Ti$_5$Ge$_4$ (titanium germanide) (Pnma)
functional: DFT (r2SCAN)
formation energy: -0.7 eV per atom

VZnC (vanadium zinc carbide) (I4/mmm)
functional: DFT (r2SCAN)
volume: 12 Å³ per atom

YMoO$_3$ (yttrium molybdenum oxide) (R3c)
functional: r2SCAN+U
shear modulus: 61 GPa
Young's modulus: 163 GPa

Nb$_3$W$_3$Mn$_7$ intermetallic (R3m), (01$\bar{1}$5) surface plane
functional: DFT (r2SCAN)
surface energy: 2.7 J/m²

CsRbAu2 (Amm2)
functional: DFT (r2SCAN)
magnetic moment: 0.0 μB per atom

BaSrTc2O6 (P4/mmm)
functional: hybrid DFT (HSE06)
calculated least direct gap: 2.86 eV
density: 6.79 g/cm³
energy above competing phases: 6 meV/atom

LiCrO$_2$ (lithium chromium oxide) (Cmc2$_1$)
functional: r2SCAN+U
bulk modulus: 125 GPa
experiment: LiCrO2 (R-3m): bulk modulus 161 GPa

Nb$_2$VO$_3$ (niobium vanadium oxide) (P4/mmm)
functional: r2SCAN+rVV10
formation energy: -2.2 eV per atom

Ta$_{12}$CrAl$_5$C$_6$ (tantalum chromium aluminum carbide) (P$\bar{6}$2m)
functional: DFT (r2SCAN)
volume: 14 Å³ per atom

Ce$_2$CoSe$_4$ (cerium cobalt selenide) (P2$_1$)
functional: DFT (r2SCAN)
magnetic moment: 0.0 μB per atom

Zn$_3$O$_2$Se (P3)
functional: r2SCAN+rVV10
volume: 15 Å³ per atom

ZrMo$_2$O$_8$ (zirconium molybdate) (C2/c)
functional: DFT (r2SCAN)
magnetic moment: 0.0 μB per atom

K2Hg(TeO3)2 (P-1)
functional: DFT (r2SCAN)
shear modulus: 16 GPa
Young's modulus: 43 GPa

ZnAl$_2$Se$_4$ (zinc aluminum selenide) (P$\bar{4}$2c)
functional: DFT (r2SCAN)
shear modulus: 9 GPa
Young's modulus: 22 GPa

WNi$_3$P$_5$ (tungsten nickel phosphide) (Pmn2$_1$)
functional: r2SCAN+rVV10
density: 7.00 g/cm³
energy above competing phases: 46 meV/atom
cohesive energy: 4.99 eV/atom
states at Fermi level: 0.32 per eV per atom

Sc2WN4 (Pbam)
functional: DFT (r2SCAN)
magnetic moment: 0.0 μB per atom

BeSiO3 (C2/m)
functional: DFT (r2SCAN)
volume: 8 Å³ per atom

Co15Ni2Pd (P-62m), (11-21) surface
functional: DFT (r2SCAN)
surface energy: 2.4 J/m²

Ba5Mn3Os2O15 (R-3m)
functional: r2SCAN+U
bulk modulus: 114 GPa

ordered Mg$_{0.25}$Zn$_{0.75}$O (Pm$\bar{3}$m)
functional: DFT (r2SCAN)
magnetic moment: 0.0 μB per atom

NaLa$_2$Os$_3$O$_{11}$ (sodium lanthanum osmium oxide) (Pn$\bar{3}$), along: 1 0 0
functional: DFT (r2SCAN)
ideal tensile strength along a cube axis: 23.4 GPa
tensile strain at the peak stress: 17 %

monoclinic CuO (C2/c)
functional: r2SCAN+U
gain of a spin spiral over the lowest collinear order: 0.0 meV per magnetic atom
twist of the spin spiral: 0 ° per nm
angle from collinear of the spiral's nearest spins that turn: 0.00 °

Nb2W3Mo4 (P-3m1), (10-13) surface
functional: DFT (r2SCAN)
work function: 4.6 eV

NiTa2O6 (P42/mnm)
functional: DFT (r2SCAN)
calculated least direct gap: 2.78 eV